First-principles data

Calculations on tetragonal Hf2MoZn (space group P4/mmm) with r²SCAN yield a mean Bader basin volume V_Bader of Hf of 15.5 Å³, a mean Bader basin volume V_Bader of Mo of 22.4 Å³ and a mean Bader basin volume V_Bader of Zn of 18.3 Å³.
With r2SCAN+rVV10, we obtain for monoclinic C6H16Cl2N2Pd (space group Cc) a mean Bader basin volume V_Bader of N of 8.0 Å³, a mean Bader basin volume V_Bader of H of 6.1 Å³, a mean Bader basin volume V_Bader of Pd of 20.3 Å³, a mean Bader basin volume V_Bader of C of 8.6 Å³ and a mean Bader basin volume V_Bader of Cl of 30.9 Å³.
With r²SCAN, we obtain for orthorhombic AgPd4V (space group Pmmm) a mean Bader basin volume V_Bader of V of 10.4 Å³, a mean Bader basin volume V_Bader of Pd of 16.1 Å³ and a mean Bader basin volume V_Bader of Ag of 15.3 Å³.
Calculations on Cr5Mn6Al (space group Cmmm) with r²SCAN yield a mean Bader basin volume V_Bader of Cr of 13.8 Å³, a mean Bader basin volume V_Bader of Mn of 14.7 Å³ and a mean Bader basin volume V_Bader of Al of 13.5 Å³.